| Crystal | Symmetry | Theory | U-projected spin moment magnitude from a calculation with spin-orbit coupling [Bohr magnetons] |
|---|---|---|---|
| URuSb2 | P4/nmm | DFT-r2SCAN | 2.11 |